Computed values

| Formula | Space group | System | Theory | Remark | Result |
|---|---|---|---|---|---|
| tetragonal MnAuAg(110) | I4mm, no. 107 | 11.8 Å slab | r2SCAN+rVV10 | - | total magnetic moment per atom 1.47 μB/atom |
| monoclinic ZrCl2I2 | P2/c, no. 13 | neutral interstitial Cu atom, 30-atom cell, μi = μi(pure element) | r2SCAN+D3(BJ) | doubtful: the run may have ended in a false, metastable or unconverged electronic or spin state | energy of formation 1.17 eV |